(111) facet of SrF₂, reaction Sr* + 2 F* + 2 Hdmae(g) → Sr vacancy + Sr(dmae)2(g) + 2 HF(g) (dmae = 2-dimethylaminoethoxide) at a top Sr atom (originally bonded to 7 F), 1.29 nm² cell; rev-vdW-DF2//r2SCAN+rVV10 (remark: r2SCAN+rVV10 missed its lab check on which materials etch); overall reaction energy per atom removed: 6.86 eV
amorphous In-Zn oxide (In:Zn = 2:1), In atom (bonded to 6 O; 3.68 Å from the defect) at an O vacancy (charge 0; the missing O was bonded to 3 In; nearest metals In at 1.6 Å, In at 2.0 Å, In at 2.4 Å, Zn at 3.1 Å and In at 3.5 Å); r2SCAN meta-GGA (remark: such values missed their lab check, which had only other elements; a learned potential made the glass); ¹¹⁵In NMR quadrupolar coupling parameter C_Q: -93 MHz; η (EFG): 0.41
alpha-Al₂O₃, Zn_Al-Hf_Al, charge +1, spin 1/2, about C1 symmetry, nucleus: O with 3 Al at 1.84 to 1.94 Å and 1 Zn at 1.91 Å, 3.08 Å from the atom with the most spin; HSE06 hybrid DFT (remark: HSE06, which gave the structure, may spread the hole too far); ¹⁷O Fermi contact term: -4.32 MHz; anisotropic ¹⁷O hyperfine coupling constant b (A∥ = a + 2b): -10.2 MHz; ¹⁷O quadrupole coupling constant: 2.30 MHz; quadrupole asymmetry parameter: 0.73; spin-up minus spin-down electron count in the atom's Voronoi cell: 0.057 electrons; spin-up minus spin-down s occupation in the atom's PAW sphere: 0.001 electrons
indium gallium oxide (amorphous, 3 In per 1 Ga), In atom (bonded to 6 O at 2.12 to 2.28 Å), defect-free, quenched sample 5; r2SCAN with semicore states (remark: such values missed their lab check, which had only other elements; a learned potential made the glass); ¹¹⁵In NMR quadrupolar coupling parameter C_Q: 128 MHz
a-In–Ga–Zn–O with cation ratio In:Ga:Zn = 3:1:1, In atom (bonded to 6 O at 2.12 to 2.32 Å), defect-free, quenched sample 5; r2SCAN with semicore states (remark: such values missed their lab check, which had only other elements; a learned potential made the glass); ¹¹⁵In NMR quadrupolar coupling parameter C_Q: 135 MHz
h-BN (P6₃/mmc), Si_B-Mg_B, at the measured lattice, charge +1, spin 1/2, about C1 symmetry, nucleus: N with 3 B at 1.44 to 1.45 Å, 2.39 Å from the atom with the most spin; HSE06 hybrid DFT; isotropic ¹⁴N hfcc: 8.79 MHz; dipolar hyperfine coupling T of ¹⁴N (A∥ = A_iso + 2T): 2.59 MHz; e²Qq/h (¹⁴N): 0.26 MHz; quadrupole asymmetry parameter: 0.86; spin-up minus spin-down electron count in the atom's Voronoi cell: 0.042 electrons; spin-up minus spin-down s occupation in the atom's PAW sphere: 0.004 electrons
gas-phase dissociative electron attachment e⁻ + Cu(OH)(iPr-amd) → Cu(OH)⁻ + iPr-amd, iPr-amd: N,N'-diisopropylacetamidinato; B2GP-PLYP-D3(BJ)//ωB97X-D3(BJ) (remark: not checked against measurements); 0 K thermochemical threshold energy: 1.42 eV
MgZnO2 (Pmc21), interstitial C, an ordered alloy; r2SCAN meta-GGA; net atomic charge of C from Bader analysis, defect charge state +4: 2.31 e; net atomic charge of C from Bader analysis, defect charge state +2: 1.21 e; net atomic charge of C from Bader analysis, defect charge state +1: 0.54 e; net atomic charge of C from Bader analysis, defect charge state 0: -0.09 e
elementary step *SiIOCH(CH₃)₂ → *SiOCH(CH₃)₂ + *I on the Si/Ti-terminated (131) facet of TiSi₂ (C54 structure, a < b < c); harmonic transition-state theory on rev-vdW-DF2 (remark: this method missed its lab check on barriers); log10 of the forward rate coefficient in s⁻¹ at 200 °C: 12.1; log10 of the forward rate coefficient in s⁻¹ at 300 °C: 12.1; log10 of the forward rate coefficient in s⁻¹ at 400 °C: 12.2; log10 of the reverse rate coefficient in s⁻¹ per surface site at 300 °C, for unit coverages of the reacting species: 8.6
H₂ on an initially clean (101̄0) surface of GaN, coverage 1.01 per nm², intact; RPBE-D3//r2SCAN+rVV10 (remark: not checked against measurements; at best metastable, as a reacted form is lower in r2SCAN+rVV10); electronic adsorption energy ΔE_ads, exothermic negative: -0.13 eV
TiN(111) capped by a complete O layer occupying the sites the next N layer would take, one O in three bearing H, band of the bend of OH bonded to three Ti (6 modes per cell) at the reacting site before the step O-H* + MoO2Cl2 → O-MoO2Cl* + HCl, 0.9 nm² cell; rev-vdW-DF2 (remark: such values missed their lab check in r2SCAN+rVV10; an idealized termination; less sure, as it couples to atoms that were held); ω_harm (intensity-weighted mean): 622 cm⁻¹
wurtzite CdSe (P63mc), Sc on Cd's site, with the pure elements as reservoirs; r2SCAN+rVV10 with HSE06 band edges (remark: not checked against measurements); formation energy for EF in the middle of the band gap: -2.66 eV; defect charge state q (EF at midgap): 1 e
pristine Rh(111), band of the rock of CH3 bonded to Al (mixed with the Al-C stretch of CH3 bonded to Al; 2 modes per cell) at the reacting site after the step AlMe3 → AlMe2* + Me*, 1.0 nm² cell; DFT (PBEsol) (remark: not checked against measurements; the product may have lower forms); IR band intensity per simulation cell (electric field along the surface normal): 1.5 km/mol
Si–N bond-breaking reaction of Si(NH₂)F₂-NHSiH₃ (a cluster representing silicon nitride) with HF and HCl in water, 3 further explicit waters, etchant at 1 mol/L, its parts already together, associative path; ωB97M-V/C-PCM//B3LYP-D4 (remark: this method missed its lab check; in ωB97M-V/SMD it lies below a neighboring minimum, so is no barrier from that side); ΔG(TS3, Si–O formation) vs. separated reactants at 25 °C: -56.4 kJ mol⁻¹
reaction of gaseous SiH(N(CH₃)₂)3 with BH₃ to give SiH₂(N(CH₃)₂)2 and BH₂N(CH₃)₂; PBE0-D3(BJ)//ωB97X-D3(BJ) (remark: not checked against measurements); singlet TS enthalpy relative to isolated reactants (T = 298 K): -56.3 kJ mol⁻¹
romarchite (SnO), Vac_O-Na_Sn, charge +1, atom: Sn with 3 O at 2.13 to 2.14 Å, 2.4 Å from the defect; r2SCAN ΔSCF (remark: such values missed their lab check, which had only other elements); Sn 3d XPS chemical shift relative to the defect-free host: 0.16 eV; Sn 3d BE shift due to initial-state effects, relative to the perfect lattice: 0.27 eV; core-hole screening component of the tin 3d XPS chemical shift vs. the defect-free crystal: -0.11 eV
B- and P-doped silica glass with B:P:Si = 3:2:14 (simulated as Si₂₈B₆P₄O₇₅), reaction Si-O + H2S → Si-SH + H-O of one molecule with one Si-O bond, at one 1.62 Å bond picked as typical, with the attacked Si bonded to 4 O, and the leaving O to 2 Si at an angle of 143° to the bond; PBE0-D3(BJ) on r2SCAN+rVV10 geometries (remark: not checked against measurements; the glass is a bond-switching model); E(pre-reaction complex) − E(empty glass) − E(free molecule): 0.37 eV
gaseous H2S, name: hydrogen sulfide; binary-encounter-Bethe (BEB) theory on G0W0 levels//ωB97X-D3(BJ) (remark: not checked against measurements); electron ionization (EI) cross-section peak energy: 62 eV
rock salt GaN with Zn on 6.25% of the cation sites and W on 2.08% of the cation sites, stress-free, one quasi-random Ga44Zn3WN48 cell; DFT (PBEsol) (remark: not checked against measurements); cell length a: 4.233 Å
reaction SiCl₃N(C(CH₃)(NCH(CH₃)₂))(CH(CH₃)₂)* → iPr-amd* + SiCl₃* on Ni/Si-terminated NiSi(010) (axes b < a < c), iPr-amd: N,N'-diisopropylacetamidinate; harmonic transition-state theory on r2SCAN+rVV10//rev-vdW-DF2 (remark: the same calculation in rev-vdW-DF2 missed its lab check on barriers; a lower, chelated state may have been missed; the path may rise further; only an estimate, as no saddle converged); log10 of the forward rate coefficient in s⁻¹ at 200 °C: 1.6; log10 of the forward rate coefficient in s⁻¹ at 300 °C: 3.5; log10 of the forward rate coefficient in s⁻¹ at 400 °C: 4.8
isolated slab with 6 metal-atom layers built from bulk antipolar Pbca ZrO₂ in the (100) orientation, indexed on a 10.1 × 5.3 × 5.1 Å cell, with 1 × (O added as a peroxide) on each face per 27 Å² cell; r2SCAN+rVV10 (remark: not checked against measurements; the bare film is only metastable); ΔE_rxn for bare film + O₂ → surface peroxide, per O added (negative if exothermic): 0.049 eV; change in ionization potential relative to the bare film (from the bulk VBM, averaged over both surfaces): 0.04 eV
Al₂O₃/In₀.₅Ga₀.₅As(001) stack (cation-terminated substrate), Al atom (bonded to 4 O at 1.69 to 1.97 Å; 2.8 Å from the defect's centre; 3.4 Å into the amorphous Al2O3 from the interface) at an O vacancy (charge +2; 0.8 Å into the amorphous Al2O3 from the interface) in a stack; HSE06 ΔSCF (remark: atoms' shifts narrowly missed their lab check; one small model of the interface; the alloy is an ordered stand-in; atoms move off their sites; the frozen core made Al's shifts 12% off in test molecules); Al 2p core-level shift relative to the same atom in the defect-free structure: 1.02 eV
monoclinic HfO₂, Os_Hf center, charge -2; r2SCAN meta-GGA (remark: such values missed their lab check, which had only other elements; the frozen core may make Hf's shifts 10 to 20% too large); ΔEB(Hf 4f) w.r.t. perfect bulk (initial-state approx., 1 atom, 2.9 Å from defect center): -0.56 eV; Hf 4f binding energy shift from the defect-free crystal in the initial-state approximation, for one atom 3.3 Å from the defect centre (lower value of 2 site types at this distance): -0.51 eV; initial-state Hf 4f core-level binding energy shift relative to the pristine crystal for an atom 3.3 Å from the defect center (higher value of 2 inequivalent site types at that distance): -0.38 eV; ΔEB(Hf 4f) w.r.t. perfect bulk (initial-state approx., 1 atom, 3.4 Å from defect center): -0.41 eV; Hf 4f binding energy shift from the defect-free crystal in the initial-state approximation, for one atom 3.6 Å from the defect centre (lower value of 2 site types at this distance): -0.53 eV; initial-state Hf 4f core-level binding energy shift relative to the pristine crystal for an atom 3.6 Å from the defect center (higher value of 2 inequivalent site types at that distance): -0.46 eV
a-In–Ga–Zn–O with cation ratio In:Ga:Zn = 1:4:1, O atom (bonded to 1 In, 2 Ga and 1 Zn at 1.92 to 2.44 Å), defect-free, quenched sample 7; LAK on r2SCAN geometries (remark: such values missed their lab check; a learned potential made the glass; the sign means little, as η is near 1); ¹⁷O quadrupole coupling C_Q (eQV_zz/h): -2.74 MHz